Computed values

When a shorted capacitor of polar (Pca21) HfO2 (111) between Ru(0001) electrodes (6 cation planes thick, hcp Ru strained to fit the film, abrupt single-domain model, polarization counted from cubic fluorite, with 1 O removed for each outermost cation at its top interface) is calculated with PBEsol on r2SCAN+rVV10 geometries (remark: not checked against measurements), the ΔΦ$_{Bn}$ (mean of top and bottom interfaces, up minus down polarization) is -0.27 eV and the energy difference between the two polarisation directions (upward minus downward) is 0.28 J m-2. When a shorted Mo(110)/w-Al$_{0.67}$Sc$_{0.33}$N(0001)/W(110) stack, listed bottom/film/top (8 cation planes thick, ordered alloy with zigzag chains of the rarer cation, bcc Mo and bcc W strained to fit the film, abrupt single-domain model) is calculated with PBEsol on r2SCAN+rVV10 geometries (remark: not checked against measurements), the ΔΦ$_{Bn}$ (mean of top and bottom interfaces, up minus down polarization) is 0.10 eV and the energy difference between the two polarisation directions (upward minus downward) is -0.18 J m-2. We ran RPBE on r2SCAN+rVV10 geometries on a wurtzite-phase Al$_{0.67}$Sc$_{0.33}$N (0001) layer between two grounded Ti-terminated TiN (111) contacts (8 cation planes thick, ordered alloy with zigzag chains of the rarer cation, rock-salt TiN strained to fit the film, single domain, with Si in place of all the outermost cations at its top interface) (remark: not checked against measurements; the electrode is strained by up to 5.6%; an interface reacted; carriers spilled into the film in r2SCAN+rVV10, so barriers and fields reflect a pinned band edge, not the interface) and found that its ΔΦ$_{Bn}$ (mean of top and bottom interfaces, up minus down polarization) is 0.47 eV. When a shorted capacitor of polar (Pca21) ZrO2 (001) between Ti-ended TiN(111) electrodes (8 cation planes thick, rock-salt TiN strained to fit the film, abrupt single-domain model, polarization counted from cubic fluorite, with 1/2 O removed and 1/2 N added for each outermost cation at its top interface) is calculated with r2SCAN+rVV10 (remark: not checked against measurements; a band edge is near the Fermi level in r2SCAN+rVV10, so carriers may spill into the film; electrons in the film probably pin an interface's barrier), the ΔΦ$_{Bn}$ (mean of top and bottom interfaces, up minus down polarization) is -0.08 eV. We ran LDA on r2SCAN+rVV10 geometries on a shorted metal-ferroelectric-metal structure of Pca2_1 Hf$_{0.5}$Zr$_{0.5}$O$_2$(001) with Mo(110) as top and bottom electrodes (8 cation planes thick, ordered alloy, bcc Mo strained to fit the film, abrupt single-domain model, polarization counted from cubic fluorite, with Hf in place of all the outermost cations at its top interface) (remark: not checked against measurements) and found that its ΔΦ$_{Bn}$ (mean of top and bottom interfaces, up minus down polarization) is -0.03 eV and its energy difference between the two polarisation directions (upward minus downward) is -0.01 J m-2. When a shorted metal-ferroelectric-metal structure of Pca2_1 ZrO$_2$(001) with W(110) as top and bottom electrodes (8 cation planes thick, bcc W strained to fit the film, abrupt single-domain model, polarization counted from cubic fluorite, with 1/2 O removed and 1/2 N added for each outermost cation at its top interface) is calculated with PBEsol on r2SCAN+rVV10 geometries (remark: not checked against measurements), the ΔΦ$_{Bn}$ (mean of top and bottom interfaces, up minus down polarization) is -0.21 eV and the energy difference between the two polarisation directions (upward minus downward) is -0.01 J m-2. We ran TASK on r2SCAN+rVV10 geometries on a wurtzite Al$_{0.67}$Sc$_{0.33}$N(0001) capacitor with short-circuited Mo(110) electrodes (8 cation planes thick, ordered alloy with zigzag chains of the rarer cation, bcc Mo strained to fit the film, abrupt single-domain model, with Sc in place of all the outermost cations at its top interface) (remark: not checked against measurements; carriers spilled into the film in r2SCAN+rVV10, so barriers and fields reflect a pinned band edge, not the interface) and found that its ΔΦ$_{Bn}$ (mean of top and bottom interfaces, up minus down polarization) is 1.24 eV. We ran LDA on r2SCAN+rVV10 geometries on (001)-oriented polar orthorhombic HfO$_2$ (space group Pca2_1) between short-circuited titanium-terminated TiN(111) electrodes (8 cation planes thick, rock-salt TiN strained to fit the film, abrupt single-domain model, polarization counted from cubic fluorite, with 1/2 O removed for each outermost cation at its top interface) (remark: not checked against measurements; electrons in the film probably pin an interface's barrier) and found that its ΔΦ$_{Bn}$ (mean of top and bottom interfaces, up minus down polarization) is -0.43 eV. When a shorted capacitor of wurtzite Al0.67Sc0.33N (0001) on Pt(111) and under Ti(0001) (8 cation planes thick, ordered alloy with zigzag chains of the rarer cation, fcc Pt and hcp Ti strained to fit the film, single domain) is calculated with r2SCAN+rVV10 (remark: not checked against measurements; an electrode reconstructed; an interface reacted), the ΔΦ$_{Bn}$ (mean of top and bottom interfaces, up minus down polarization) is -0.49 eV, the energy difference between the two polarisation directions (upward minus downward) is 2.58 J m-2 and the top-electrode bias that makes the up and down polarization states degenerate, to first order is -1.20 V. When a shorted capacitor of polar (Pca21) Hf0.5Zr0.5O2 (001) between Ti-ended TiN(111) electrodes (8 cation planes thick, ordered alloy, rock-salt TiN strained to fit the film, abrupt single-domain model, polarization counted from cubic fluorite, with 1/2 O removed and 1/2 F added for each outermost cation at its top interface) is calculated with RPBE on r2SCAN+rVV10 geometries (remark: not checked against measurements), the ΔΦ$_{Bn}$ (mean of top and bottom interfaces, up minus down polarization) is 0.17 eV and the energy difference between the two polarisation directions (upward minus downward) is -0.22 J m-2.